DFT results

Mg2LaZn2 [I4/mmm], -3% biaxial strain in the (110) plane; TM; density of states within about 0.2 eV of the Fermi level 0.855 states/eV per atom; mean in-plane stress, positive in tension -3.350 GPa